DFT results

| Compound | Space group | Method | Remark | Result |
|---|---|---|---|---|
| CaYZn4 | F-43m | PET-OMat-S (machine-learned potential) | - | arithmetic mean of the Voigt and Reuss shear moduli 29.24 GPa; modulus of elasticity (Hill average) 74.84 GPa; stiffness matrix element C11 91.40 GPa; stiffness matrix element C12 39.25 GPa; stiffness matrix element C44 31.56 GPa; ν (Hill average) 0.280 |
| Mg2IrCuN2 | Pmmm | MACE-MPA-0 (machine-learned potential) | - | arithmetic mean of the Voigt and Reuss shear moduli 43.25 GPa; modulus of elasticity (Hill average) 116.7 GPa; ν (Hill average) 0.349; longitudinal wave speed cL in a polycrystal 5.149 km s⁻¹; vt (polycrystal) 2.481 km s⁻¹; θD from the mean sound velocity 352.3 K |
| BeBi2Cs3K | R3m | PET-OMat-S (machine-learned potential) | - | arithmetic mean of the Voigt and Reuss shear moduli 4.29 GPa; modulus of elasticity (Hill average) 11.17 GPa; highest zone-center phonon frequency of the computed cell 618.8 1/cm; energy of mixing ΔE_mix (reference states: Cs4BeBi2 and K4BeBi2, both in space group R-3m) 13.3 meV/atom; ν (Hill average) 0.301; longitudinal wave speed cL in a polycrystal 1.951 km s⁻¹ |
| ordered Zn0.5Hg0.5S | Pmn21 | PET-OMAD-S (machine-learned potential) | - | arithmetic mean of the Voigt and Reuss shear moduli 16.26 GPa; modulus of elasticity (Hill average) 44.53 GPa; highest zone-center phonon frequency of the computed cell 324.7 1/cm; energy of mixing ΔE_mix (reference states: ZnS and HgS, both in space group P42/mnm) 32.30 meV/atom; ν (Hill average) 0.370; longitudinal wave speed cL in a polycrystal 3.647 km s⁻¹ |
| Zr3Ti3Mn2CoPd3 | Cmm2 | SevenNet-l3i5 (machine-learned potential) | - | arithmetic mean of the Voigt and Reuss shear moduli 28.05 GPa; modulus of elasticity (Hill average) 78.76 GPa; highest zone-center phonon frequency of the computed cell 228.4 1/cm; energy of mixing ΔE_mix (reference states: ZrTiCoPd and ZrTiMnPd, both in space group P4mm) -10.96 meV/atom; ν (Hill average) 0.404; longitudinal wave speed cL in a polycrystal 4.743 km s⁻¹ |
| CdPb2Se4Sn | R-3m | PET-OMat-S (machine-learned potential) | - | arithmetic mean of the Voigt and Reuss shear moduli 18.48 GPa; modulus of elasticity (Hill average) 49.23 GPa; stiffness matrix element C11 68.55 GPa; stiffness matrix element C12 36.98 GPa; stiffness matrix element C13 39.18 GPa; stiffness matrix element C33 71.27 GPa |
| Al2S2Se | Imm2 | PET-OMAD-S+D3(BJ) (machine-learned potential) | - | arithmetic mean of the Voigt and Reuss shear moduli 29.34 GPa; modulus of elasticity (Hill average) 70.88 GPa; ν (Hill average) 0.208; longitudinal wave speed cL in a polycrystal 5.064 km s⁻¹; vt (polycrystal) 3.075 km s⁻¹; θD from the mean sound velocity 366.1 K |
| As2Ge3P3SbZn3 | Cm | MACE-MPA-0 (machine-learned potential) | - | arithmetic mean of the Voigt and Reuss shear moduli 25.42 GPa; modulus of elasticity (Hill average) 66.12 GPa; highest zone-center phonon frequency of the computed cell 344.0 1/cm; energy of mixing ΔE_mix (reference states: ZnGePAs and ZnGePSb, both in space group R3m) -0.038 meV/atom; ν (Hill average) 0.301; longitudinal wave speed cL in a polycrystal 4.355 km s⁻¹ |
| In7As3Sb4 | R3m | DFT (PBEsol) | - | arithmetic mean of the Voigt and Reuss shear moduli 21.75 GPa; modulus of elasticity (Hill average) 56.55 GPa; stiffness matrix element C11 79.61 GPa; stiffness matrix element C12 33.18 GPa; stiffness matrix element C13 27.80 GPa; stiffness matrix element C33 86.95 GPa |
| Pb2SnSe3 | P-3m1 | PET-OMAD-S (machine-learned potential) | - | arithmetic mean of the Voigt and Reuss shear moduli 22.10 GPa; modulus of elasticity (Hill average) 57.34 GPa; stiffness matrix element C11 76.21 GPa; stiffness matrix element C12 24.73 GPa; stiffness matrix element C13 40.38 GPa; stiffness matrix element C33 61.10 GPa |
| Nb3V2Zn | Cmmm | PET-OMAD-S (machine-learned potential) | - | arithmetic mean of the Voigt and Reuss shear moduli 37.03 GPa; modulus of elasticity (Hill average) 102.9 GPa; highest zone-center phonon frequency of the computed cell 254.3 1/cm; energy of mixing ΔE_mix (reference states: V5Zn and Nb5Zn, both in space group Cmmm) 21.23 meV/atom; ν (Hill average) 0.389; longitudinal wave speed cL in a polycrystal 5.043 km s⁻¹ |
| BaBi2O6 | P-31m | r2SCAN meta-GGA | - | arithmetic mean of the Voigt and Reuss shear moduli 31.87 GPa; modulus of elasticity (Hill average) 84.00 GPa; stiffness matrix element C11 160.4 GPa; stiffness matrix element C12 86.65 GPa; stiffness matrix element C13 45.01 GPa |
| Hf5InSc3 | Fmm2 | MACE-MPA-0 (machine-learned potential) | - | arithmetic mean of the Voigt and Reuss shear moduli 42.55 GPa; modulus of elasticity (Hill average) 108.6 GPa; highest zone-center phonon frequency of the computed cell 175.7 1/cm; energy of mixing ΔE_mix (reference states: Sc8In and Hf8In, both in space group I4/mmm) 23.27 meV/atom; ν (Hill average) 0.276; longitudinal wave speed cL in a polycrystal 3.830 km s⁻¹ |
| CsCaScF6 | P-6 | DFT (PBEsol) | - | arithmetic mean of the Voigt and Reuss shear moduli 27.48 GPa; modulus of elasticity (Hill average) 73.60 GPa; stiffness matrix element C11 89.06 GPa; stiffness matrix element C12 56.02 GPa; stiffness matrix element C13 65.57 GPa |
| InSe | Pnnm | DFT (PBEsol) | doubtful: it relaxed to a cell whose proportions differ from the given one's by over 8% | arithmetic mean of the Voigt and Reuss shear moduli 19.64 GPa; modulus of elasticity (Hill average) 49.34 GPa; highest zone-center phonon frequency of the computed cell 223.9 1/cm; ν (Hill average) 0.256; longitudinal wave speed cL in a polycrystal 3.074 km s⁻¹; vt (polycrystal) 1.759 km s⁻¹ |
| CoMo2Ti3 | P4/mmm | EAM (force field) | - | arithmetic mean of the Voigt and Reuss shear moduli 67.73 GPa; modulus of elasticity (Hill average) 177.2 GPa; stiffness matrix element C11 224.3 GPa; stiffness matrix element C12 123.7 GPa; stiffness matrix element C13 125.7 GPa; stiffness matrix element C33 192.2 GPa |